Simulation summary

HSE06 predicts that a neutral Pt vacancy (V_{Pt}) (3-fold site) in rhombohedral Pt2S3 (R-3m) (40-atom cell) has a mean density of states in a window of roughly ±0.4 eV centred on E_F of 0.182 states/eV per atom.